{"formula": "Na6OTe2", "sg": "P-3m1", "xc": "MACE-MPA-0 (machine-learned potential)", "C44 [GPa]": 18.11, "Poisson's ratio νH in the Hill approximation": 0.238, "polycrystalline longitudinal sound velocity [km/s]": 3.904, "transverse elastic wave velocity in the polycrystal [km/s]": 2.288, "θD^el [K]": 263.2}
{"formula": "FeCo5Ga4", "sg": "P4/mmm", "xc": "PET-OMat-S (machine-learned potential)", "C44 [GPa]": 104.7, "Poisson's ratio νH in the Hill approximation": 0.327, "polycrystalline longitudinal sound velocity [km/s]": 5.472, "transverse elastic wave velocity in the polycrystal [km/s]": 2.777, "θD^el [K]": 405.9}
{"formula": "Ti4C3Bi", "sg": "R-3m, rhombohedral", "xc": "MACE-MPA-0 (machine-learned potential)", "remark": "doubtful: the cell is unstable against strain in DFT", "C44 [GPa]": 87.29, "Poisson's ratio νH in the Hill approximation": 0.272, "polycrystalline longitudinal sound velocity [km/s]": 7.119, "transverse elastic wave velocity in the polycrystal [km/s]": 3.983, "θD^el [K]": 560.0}
{"formula": "Ca4Pt2Pd", "sg": "R-3m", "xc": "SevenNet-0 (machine-learned potential)", "C44 [GPa]": 26.24, "Poisson's ratio νH in the Hill approximation": 0.313, "polycrystalline longitudinal sound velocity [km/s]": 3.726, "transverse elastic wave velocity in the polycrystal [km/s]": 1.943, "θD^el [K]": 222.1}
{"formula": "Ag5Se4", "sg": "I4/m", "xc": "PET-MAD-S 1.6 (machine-learned potential)", "C44 [GPa]": 4.47, "Poisson's ratio νH in the Hill approximation": 0.417, "polycrystalline longitudinal sound velocity [km/s]": 3.074, "transverse elastic wave velocity in the polycrystal [km/s]": 1.161, "θD^el [K]": 133.2}
{"formula": "TiNbAu", "sg": "P4/nmm, tetragonal", "xc": "PET-MAD-S 1.6 (machine-learned potential)", "C44 [GPa]": 52.26, "Poisson's ratio νH in the Hill approximation": 0.363, "polycrystalline longitudinal sound velocity [km/s]": 4.199, "transverse elastic wave velocity in the polycrystal [km/s]": 1.949, "θD^el [K]": 252.7}
{"formula": "ordered In0.8Al0.2As0.6Sb0.4", "sg": "R3m, rhombohedral", "xc": "PET-OMat-S (machine-learned potential)", "C44 [GPa]": 19.56, "Poisson's ratio νH in the Hill approximation": 0.291, "Vickers hardness (empirical model) [GPa]": 3.269, "polycrystalline longitudinal sound velocity [km/s]": 3.797, "transverse elastic wave velocity in the polycrystal [km/s]": 2.060, "θD^el [K]": 217.7}
{"formula": "La2BiTe", "sg": "I4_1/amd, tetragonal", "xc": "PET-MAD-S 1.6 (machine-learned potential)", "C44 [GPa]": 10.37, "Poisson's ratio νH in the Hill approximation": 0.309, "polycrystalline longitudinal sound velocity [km/s]": 3.263, "transverse elastic wave velocity in the polycrystal [km/s]": 1.715, "θD^el [K]": 173.8}
{"formula": "ScGa2CrO6", "sg": "R3, rhombohedral", "xc": "HSE06", "C44 [GPa]": 90.80, "maximum site-projected spin moment [Bohr magnetons]": 2.615, "Poisson's ratio νH in the Hill approximation": 0.306, "polycrystalline longitudinal sound velocity [km/s]": 7.931, "transverse elastic wave velocity in the polycrystal [km/s]": 4.195, "θD^el [K]": 644.4}
{"formula": "MnNi2Al3", "sg": "P4/mmm", "xc": "MACE-MPA-0 (machine-learned potential)", "C44 [GPa]": 116.6, "Poisson's ratio νH in the Hill approximation": 0.300, "polycrystalline longitudinal sound velocity [km/s]": 6.091, "transverse elastic wave velocity in the polycrystal [km/s]": 3.256, "θD^el [K]": 468.3}
{"formula": "PtPd2Ni4", "sg": "R3m, rhombohedral", "xc": "MACE-MPA-0 (machine-learned potential)", "C44 [GPa]": 76.05, "Poisson's ratio νH in the Hill approximation": 0.318, "polycrystalline longitudinal sound velocity [km/s]": 5.125, "transverse elastic wave velocity in the polycrystal [km/s]": 2.647, "θD^el [K]": 373.8}
{"formula": "Ni8Al", "sg": "I4/mmm, tetragonal", "xc": "PET-OMat-S (machine-learned potential)", "C44 [GPa]": 124.4, "Poisson's ratio νH in the Hill approximation": 0.307, "polycrystalline longitudinal sound velocity [km/s]": 6.113, "transverse elastic wave velocity in the polycrystal [km/s]": 3.228, "θD^el [K]": 483.7}